| Compound | Space group | Case | measured | Theory | Result |
|---|---|---|---|---|---|
| Fe2NiPd | P4/mmm | pair: Fe Ni | - | PET-OMATPES, in a cluster expansion on structures that the potential relaxed and DFT didn't | order–disorder transition temperature from an MLIP-based cluster expansion 1239 K; complete disordering temperature (MLIP-based cluster expansion) 1260 K; anti-site defect concentration at T = 1000 K (MLIP-trained CE) 7.1 %; energy of ordering from the cluster expansion of a machine-learned force field 51 meV per atom |
| Rb2PdI6 | Fm-3m | - | - | HSE06 | calculated band-gap energy 0.55 eV |
| MgMnCl4 | Fdd2 | element: Mn | - | r2SCAN+U+V (U and V by linear response) | maximum atomic moment m_max within r²SCAN+U+V 4.55 Bohr magnetons |
| TaOs2 | I4/mmm | - | - | PBE | magnetic moment per atom 0.00 Bohr magnetons per atom |
| Y2O2Se | I4/mmm | - | - | r2SCANh | average volume per atom 17.6 Å³ per atom |
| CdThSnBr8 | I-4 | - | - | optB86b-vdW | crystal density 5.16 g/cc; energy relative to the most stable decomposition products 64 meV per atom |
| Li3AuO3 | P4_2/mnm | - | density 5.93 g/cm³ (powder, from unit cell) | r²SCAN | crystal density 5.98 g/cc; energy relative to the most stable decomposition products -22 meV per atom; crystal binding energy relative to isolated atoms 3.89 eV/atom |
| Ca3Al2As4 | C2/c | - | - | diffusion Monte Carlo on cohesion (with LDA's fixed nodes) | diffusion Monte Carlo cohesive energy 3.75 eV/atom |
| CoIr4Al5 | P4/mmm | - | - | r²SCAN | site magnetic moment (max.) 0.84 Bohr magnetons; μ_0M_s 0.00 T; absolute value of the spin polarization at E_F 0.0 %; energy by which FM order is favored over the best competing order -2 meV per magnetic atom |
| PbBi2O4 | Cmcm | - | - | HSE06 | calculated band-gap energy 2.04 eV |
| Mo5Re2C5 | P-6m2 | - | - | r²SCAN | enthalpy of formation -0.06 eV/atom |
| BaPb | Cmcm | - | - | r²SCAN | bulk elastic modulus 27 GPa |